{"formula": "CaPd2In", "sg": "Fm-3m", "xc": "GGA-PBE", "crystal density [g/cc]": 7.79, "energy above the convex hull of competing phases [meV per atom]": 9, "cohesive energy (E_coh) [eV atom⁻¹]": 3.56, "density of states at the Fermi level [per eV per atom]": 0.50}
{"formula": "Cd2PI", "sg": "Pna21, No. 33", "xc": "r²SCAN", "crystal density [g/cc]": 4.92, "energy above the convex hull of competing phases [meV per atom]": -18, "cohesive energy (E_coh) [eV atom⁻¹]": 2.10}
{"formula": "ReBeB2", "sg": "P-6m2, No. 187", "xc": "r²SCAN", "crystal density [g/cc]": 10.02, "energy above the convex hull of competing phases [meV per atom]": 169, "cohesive energy (E_coh) [eV atom⁻¹]": 6.13, "density of states at the Fermi level [per eV per atom]": 0.28}
{"formula": "OsAsP", "sg": "Pmn21", "xc": "r²SCAN+rVV10", "crystal density [g/cc]": 10.39, "energy above the convex hull of competing phases [meV per atom]": 3, "cohesive energy (E_coh) [eV atom⁻¹]": 5.52}
{"formula": "Sc2O", "sg": "I41/amd, No. 141", "xc": "r²SCAN", "crystal density [g/cc]": 3.77, "density of states at the Fermi level [per eV per atom]": 0.52}
{"formula": "Ba2NiPdO6", "sg": "P-3m1, No. 164", "xc": "r²SCAN+U", "crystal density [g/cc]": 6.32, "energy above the convex hull of competing phases [meV per atom]": 14}
{"formula": "NaGaSn2", "sg": "C2221, No. 20", "xc": "r²SCAN+rVV10", "crystal density [g/cc]": 5.17, "cohesive energy (E_coh) [eV atom⁻¹]": 2.99}
{"formula": "CaGa3", "sg": "Pm-3m, No. 221", "xc": "r²SCAN", "crystal density [g/cc]": 5.25, "energy above the convex hull of competing phases [meV per atom]": 195, "cohesive energy (E_coh) [eV atom⁻¹]": 2.94, "density of states at the Fermi level [per eV per atom]": 0.36}
{"formula": "YNi4B", "sg": "P6/mmm, No. 191", "xc": "r²SCAN+rVV10", "crystal density [g/cc]": 7.69, "energy above the convex hull of competing phases [meV per atom]": -32, "cohesive energy (E_coh) [eV atom⁻¹]": 5.51, "density of states at the Fermi level [per eV per atom]": 0.38}
{"formula": "Nb6AuPb", "sg": "Pm-3", "xc": "r²SCAN", "crystal density [g/cc]": 10.84, "energy above the convex hull of competing phases [meV per atom]": 65, "cohesive energy (E_coh) [eV atom⁻¹]": 5.62, "density of states at the Fermi level [per eV per atom]": 1.46}
{"formula": "Heusler Ru2HfAl", "xc": "r²SCAN", "crystal density [g/cc]": 11.20, "energy above the convex hull of competing phases [meV per atom]": 7, "density of states at the Fermi level [per eV per atom]": 0.87}
{"formula": "Sb2O2(SO4)", "sg": "C2/c", "xc": "r²SCAN+D4", "crystal density [g/cc]": 4.56, "energy above the convex hull of competing phases [meV per atom]": 19, "lab value": "Sb2O2(SO4) (phase not stated): density = 4.89 g/cm³ (listed as specific gravity)"}
{"formula": "Zr6FeSn2", "sg": "P-62m, No. 189", "xc": "r²SCAN", "crystal density [g/cc]": 7.19, "energy above the convex hull of competing phases [meV per atom]": 25, "cohesive energy (E_coh) [eV atom⁻¹]": 5.42, "density of states at the Fermi level [per eV per atom]": 0.96}
{"formula": "CaCr2Al20", "sg": "Fd-3m, No. 227", "xc": "r²SCAN", "crystal density [g/cc]": 3.05, "energy above the convex hull of competing phases [meV per atom]": 6, "cohesive energy (E_coh) [eV atom⁻¹]": 3.63, "density of states at the Fermi level [per eV per atom]": 0.34}
{"formula": "Li2BiInS4", "sg": "Imma, No. 74", "xc": "r²SCAN", "crystal density [g/cc]": 4.77, "energy above the convex hull of competing phases [meV per atom]": 36, "cohesive energy (E_coh) [eV atom⁻¹]": 3.41}
{"formula": "YTaB4", "sg": "P6/mmm, No. 191", "xc": "r²SCAN", "crystal density [g/cc]": 8.39, "energy above the convex hull of competing phases [meV per atom]": -51, "cohesive energy (E_coh) [eV atom⁻¹]": 6.93, "density of states at the Fermi level [per eV per atom]": 0.15}
{"formula": "MgWO4", "sg": "C2/m, No. 12", "xc": "r²SCAN+rVV10", "crystal density [g/cc]": 5.67, "energy above the convex hull of competing phases [meV per atom]": 70, "cohesive energy (E_coh) [eV atom⁻¹]": 6.23, "lab value": "MgWO4 (P2/c): density = 6.89 g/cm³"}
{"formula": "HfOS", "sg": "R-3m, No. 166", "xc": "r²SCAN", "crystal density [g/cc]": 7.36, "energy above the convex hull of competing phases [meV per atom]": 55}
{"formula": "Cs2Pd3Te4", "sg": "Fmmm", "xc": "r²SCAN+rVV10", "crystal density [g/cc]": 6.17, "energy above the convex hull of competing phases [meV per atom]": -35, "cohesive energy (E_coh) [eV atom⁻¹]": 3.52}
{"formula": "SrTl2In2", "sg": "I4/mmm, No. 139", "xc": "GGA-PBEsol", "crystal density [g/cc]": 8.02, "density of states at the Fermi level [per eV per atom]": 0.42}
{"formula": "KPtTl", "sg": "Pnma, No. 62", "xc": "r²SCAN", "crystal density [g/cc]": 8.06, "energy above the convex hull of competing phases [meV per atom]": 3, "density of states at the Fermi level [per eV per atom]": 0.23}
{"formula": "Pr4Sc5Rh7O24", "sg": "P1", "xc": "r²SCAN", "crystal density [g/cc]": 6.86, "energy above the convex hull of competing phases [meV per atom]": 61}
{"formula": "RbI2O5F", "sg": "Pc, No. 7", "xc": "r²SCAN+rVV10", "crystal density [g/cc]": 4.26, "energy above the convex hull of competing phases [meV per atom]": 28, "cohesive energy (E_coh) [eV atom⁻¹]": 3.01}
{"formula": "ScCo2Zn3", "sg": "Cmmm, No. 65", "xc": "r²SCAN", "crystal density [g/cc]": 6.87, "energy above the convex hull of competing phases [meV per atom]": 97, "cohesive energy (E_coh) [eV atom⁻¹]": 3.12, "density of states at the Fermi level [per eV per atom]": 0.49}